According to RPBE, AlP (space group F4̄3m, No. 216) (under uniaxial tension along [110], all other stress components relaxed) (remark: the same calculation in r2SCAN missed its lab check) has an ideal tensile strength (first peak of the true stress) of 16.5 GPa.
According to r²SCAN, ordered As-for-Ru substitution (1 per 16 Ru sites) in Ru (space group P6₃/mmc, No. 194) (neutral Ru₁₅As supercell, space group P6̄m2, uniaxial tension along [0001], all other stress components relaxed) (remark: not checked against measurements; run without spin, though a magnetic state lies lower at the highest stress; earlier instabilities weren't tested; the pure host has one before its peak) has an ideal tensile strength (first peak of the true stress) of 33.8 GPa, an engineering tensile strain at the peak stress of 11.1 % and a change in the ideal tensile strength from the pure host's of -25.6 %.